First-principles data

Within r2SCAN, F replacing O complexed with a vacancy on the Si sublattice in alpha-quartz silicon dioxide (charge state -1) is found to have a Bader charge of O (one atom 4.2 Å from the defect's centre) of -1.62 e and a Bader charge of O (one atom 5.3 Å from the defect's centre) of -1.60 e.